Task: estimate the DFT-PBE result for the δ1-molybdenum mononitride(112̄0) surface (4.3 Å slab).
Answer: electron work function 4.10 eV
Experiment gives MoN (phase not stated) a work function of 5.33 eV (capacitor top electrode material).